DFT results

r²SCAN, averaged at 300 K run on SrGa2O4 (strontium gallium oxide) (Pnma) finished: average effective mass of holes = 4.28 m_0
r²SCAN, averaged at 300 K run on CaGeO3 wollastonite (P-1) finished: average effective mass of holes = 12.42 m_0
r²SCAN+rVV10, averaged at 300 K run on BaHI (P4/nmm) finished: average effective mass of holes = 0.81 m_0
r²SCAN, averaged at 300 K run on CaGa2GeO6 (P21/c) finished: average effective mass of holes = 4.22 m_0
r²SCAN+rVV10, averaged at 300 K run on Cd2ZnTeO6 (R3) finished: average effective mass of holes = 4.61 m_0
r²SCAN+D4, averaged at 300 K run on Lu2CI2 (R-3m) finished: average effective mass of holes = 0.62 m_0
a calculation of effective masses (r²SCAN on HSE06's structure, without spin-orbit coupling) run on Sr2SnSiO6 (Fm-3m) finished: average effective mass of holes = 1.72 m_0, electron density-of-states effective mass = 0.30 m_0, lightest principal electron mass = 0.30 m_0, electron effective mass in the heaviest direction = 0.30 m_0, energy separation to the next conduction band at the CBM = 3.24 eV, density of states effective mass of holes m_dh = 4.77 m_0
r²SCAN+rVV10, averaged at 300 K run on CdZnP2S6 (R3) finished: average effective mass of holes = 1.10 m_0
r²SCAN+rVV10, averaged at 300 K run on HfOS (P4/nmm) finished: average effective mass of holes = 0.65 m_0
r²SCAN, averaged at 300 K run on AgSbSe2 (C2/c) finished: average effective mass of holes = 0.75 m_0
r²SCAN, averaged at 300 K run on Ba2NbSbO6 (R3) finished: average effective mass of holes = 0.91 m_0
r²SCAN+D4, averaged at 300 K run on CuSiSe2Br (Pmn21) finished: average effective mass of holes = 0.57 m_0
r²SCAN, averaged at 300 K run on SrCd2Sb2 (strontium cadmium antimonide) (P-3m1) finished: average effective mass of holes = 0.30 m_0
r²SCAN+D4, averaged at 300 K run on 2H-WTe2 (P63/mmc) finished: average effective mass of holes = 0.66 m_0
r²SCAN+rVV10, averaged at 300 K run on BaPb2S3 (barium lead sulfide) (I4/mmm) finished: average effective mass of holes = 0.29 m_0
r²SCAN, averaged at 300 K run on Sr2FeRuO4 (strontium iron ruthenium oxide) (I4/mmm) finished: average effective mass of holes = 0.554 m_0